First-principles data

HSE06+D3 run on N (C222₁), 1.5 GPa finished: photon energy at which the absorption coefficient reaches 10 μm⁻¹ = 10.01 eV, reflectance at 589 nm = 2.924 %, RI at 589 nm = 1.413, k at 589 nm = 0.000, RI at 193 nm = 1.502, k at 193 nm = 0.000 [expt.: N2 (solid) at ambient pressure: refractive index 1.22 (4 K)]